First-principles data

Within HISS, an O vacancy with added H near the interface of orthorhombic Hf0.5Zr0.5O2(100) on amorphous SiO2 (located 0.3 Å inside the orthorhombic Hf₀.₅Zr₀.₅O₂ layer from interface 1) (remark: one site in one model; a metastable level in HSE06; the same calculation in HSE06 missed its lab check) is found to have a transition level above valence band of orthorhombic Hf0.5Zr0.5O2 (+1/0) of 5.59 eV.